Calculated properties

formula	space group	functional	G [GPa]	Young modulus [GPa]	Poisson's ratio (μ)	crystal density [g/cm3]	bulk modulus (K) [GPa]	A^U
tetragonal HfPt8	I4/mmm, tetragonal	DFT (r2SCAN)	86.8	234	0.35	20.5	259	0.37
monoclinic Y4PdPt3	Pm, monoclinic	DFT (r2SCAN)	33.7	91.2	0.36	9.84	103	0.51
monoclinic BaGeTe2	C2/c, monoclinic	r²SCAN+rVV10	10.3	27.2	0.32	5.08	24.5	8.5
tetragonal La2RuAuN	P4/mmm, tetragonal	DFT (r2SCAN)	41.1	110	0.33	9.17	104	2.0